crystal	space group	method	net magnetic moment [μB per atom]
orthorhombic CoTe2	Pnnm	r²SCAN+D4	0.3
Mg₃SnP₂Se₂	P1	r²SCAN+rVV10	0.0
Al₂Mo₄O₉	C2/m	r²SCAN+U	0.0
Cu₄O₂(SeO₄)F₂	C2	r²SCAN+U	0.0